When the (0001) surface of La3TiSb5 (P63/mcm) (ending in half a plane of TiSb2 over La3Sb3) is calculated with r2SCAN+rVV10, the half the trace of the surface stress tensor (tensile positive) is 0.1 N/m. When the (112̄2) facet of hP16-WB₃ (top layer 3 B, then 2 W) is calculated with r²SCAN, the half the trace of the surface stress tensor (tensile positive) is 2.0 N/m. When the (20-21) surface of SrMn2Sb2 (P-3m1) (ending in half a plane of Sr over Mn) is calculated with r2SCAN+rVV10, the half the trace of the surface stress tensor (tensile positive) is -0.3 N/m. When the (101) surface of PrAsSe (P4/nmm) (ending in Se over As) is calculated with r²SCAN, the half the trace of the surface stress tensor (tensile positive) is 1.7 N/m. We ran r²SCAN on the (010) facet of triclinic Ni₇PtSi₈ (nickel platinum silicide) (P1̄) (top layer Ni, then Si, Ni and Si) and found that its half the trace of the surface stress tensor (tensile positive) is 1.7 N/m. When the (010) facet of epsilon-Bi₂O₃ (Pccn) (top layer O, then Bi) is calculated with r²SCAN, the half the trace of the surface stress tensor (tensile positive) is 0.1 N/m. We ran r²SCAN on the (110) facet of orthorhombic intermetallic ZrPd₅ (Cmmm) (top layer a half-occupied layer of Pd, then Pd, Pd and Zr) and found that its half the trace of the surface stress tensor (tensile positive) is 1.7 N/m. We ran r²SCAN on the (112) facet of tetragonal intermetallic UPtGa₅ (P4/mmm) (top layer 2 Ga, then UPtGa) and found that its half the trace of the surface stress tensor (tensile positive) is 1.5 N/m. We ran r²SCAN on the (101) facet of tetragonal Ti₄MoC₄ (titanium molybdenum carbide) (I4/m) (top layer Ti, then C and Ti) and found that its half the trace of the surface stress tensor (tensile positive) is 0.5 N/m. We ran r²SCAN on the (100) facet of tetragonal SrPt₂Ge₂ (strontium platinum germanide) (P4/nmm) (top layer SrPt₂Ge₂, then SrPt₂Ge₂) and found that its half the trace of the surface stress tensor (tensile positive) is 1.8 N/m. When the (110) facet of orthorhombic CaLaSb₄ (calcium lanthanum antimonide) (Cmmm) (top layer a half-occupied layer of LaSb₂, then CaSb₂) is calculated with r2SCAN+rVV10, the half the trace of the surface stress tensor (tensile positive) is 0.2 N/m. When the (101) facet of tetragonal intermetallic MnAu₄ (I4/m) (top layer Au, then Au and Mn) is calculated with r²SCAN, the half the trace of the surface stress tensor (tensile positive) is 1.3 N/m. We ran r²SCAN on the (112) facet of tetragonal intermetallic DyCoIn₅ (P4/mmm) (top layer 2 In, then DyCoIn) and found that its half the trace of the surface stress tensor (tensile positive) is 2.1 N/m. When the (001) facet of orthorhombic intermetallic NiCu₃ (Cmmm) (top layer a half-occupied layer of NiCu, then 2 Cu) is calculated with r²SCAN, the half the trace of the surface stress tensor (tensile positive) is 1.8 N/m. We ran r²SCAN on the (101̄0) facet of hexagonal intermetallic Ca₂PdAl₃ (P6₃/mmc) (top layer Ca₂Al, then 2 Al) and found that its half the trace of the surface stress tensor (tensile positive) is 1.3 N/m. We ran r²SCAN on the (100) facet of orthorhombic intermetallic Ba₃Au₄Ga₄ (Immm) (top layer Ba₃Au₄Ga₄, then Ba₃Au₄Ga₄) and found that its half the trace of the surface stress tensor (tensile positive) is 0.6 N/m. We ran r²SCAN on the (110) facet of tetragonal Mg₂NiRh₅B₂ (magnesium nickel rhodium boride) (P4/mbm) (top layer a half-occupied layer of Ni, then MgRh₂) and found that its half the trace of the surface stress tensor (tensile positive) is 1.8 N/m. We ran r²SCAN on the (210) surface of TiIrP (Pnma) (ending in P over Ti) and found that its half the trace of the surface stress tensor (tensile positive) is 2.9 N/m. We ran r²SCAN on the (0001) facet of hexagonal TiCrC₂ (titanium chromium carbide) (P6₃/mmc) (top layer a half-occupied layer of Ti, then C) and found that its half the trace of the surface stress tensor (tensile positive) is 2.1 N/m. When the (10-1) surface of Li3Ba2TaN4 (C2/c) (ending in Ba over N) is calculated with r²SCAN, the half the trace of the surface stress tensor (tensile positive) is 2.0 N/m. When the (010) facet of orthorhombic intermetallic Ca₂YGa₈ (Immm) (top layer Ca₂YGa₈, then Ca₂YGa₈) is calculated with r²SCAN, the half the trace of the surface stress tensor (tensile positive) is -0.4 N/m. When the (100) surface of Sr3In11 (Immm) (ending in Sr3In11 over Sr3In11) is calculated with r²SCAN, the half the trace of the surface stress tensor (tensile positive) is 1.8 N/m. When the (001) facet of monoclinic intermetallic Sr₃Zn₂In₄ (C2/m) (top layer In, then Zn) is calculated with r²SCAN, the half the trace of the surface stress tensor (tensile positive) is 0.4 N/m. We ran r²SCAN on the (103) facet of tetragonal HoPd₂Ge₂ (holmium palladium germanide) (I4/mmm) (top layer Pd, then Ge) and found that its half the trace of the surface stress tensor (tensile positive) is 1.6 N/m. We ran r²SCAN on the (110) facet of tetragonal intermetallic Ni₈Ir (I4/mmm) (top layer 3 Ni, then Ni₂Ir) and found that its half the trace of the surface stress tensor (tensile positive) is 1.1 N/m. When the (112) facet of tetragonal ordered SrIn₀.₅Ga₃.₅ (P4̄m2) (top layer 2 Ga, then Sr₂InGa₃) is calculated with r²SCAN, the half the trace of the surface stress tensor (tensile positive) is 2.0 N/m. We ran r²SCAN on the (105) facet of tetragonal intermetallic Ir₄PtAl₅ (P4/mmm) (top layer Ir₄PtAl₅, then Ir₄PtAl₅) and found that its half the trace of the surface stress tensor (tensile positive) is 4.2 N/m. When the (0001) facet of hexagonal intermetallic CaYPd₄In₂ (P6̄m2) (top layer a half-occupied layer of Ca, then Pd) is calculated with r²SCAN, the half the trace of the surface stress tensor (tensile positive) is 0.4 N/m. We ran r²SCAN on the (101̄1) facet of hexagonal CaNi₄B (calcium nickel boride) (P6/mmm) (top layer a half-occupied layer of Ca, then Ni) and found that its half the trace of the surface stress tensor (tensile positive) is 1.5 N/m. We ran r²SCAN on the (100) surface of Co2FeSi (Fm-3m) (ending in half a plane of FeSi over 2 Co) and found that its half the trace of the surface stress tensor (tensile positive) is 3.5 N/m. We ran r²SCAN on the (010) facet of monoclinic BaRh₂Si₉ (barium rhodium silicide) (C2/c) (top layer a half-occupied layer of Si, then Ba) and found that its half the trace of the surface stress tensor (tensile positive) is 0.6 N/m. We ran r²SCAN on the (001) facet of tetragonal MgCo₂Si (magnesium cobalt silicide) (P4/mmm) (top layer a half-occupied layer of Mg, then Co) and found that its half the trace of the surface stress tensor (tensile positive) is 4.1 N/m.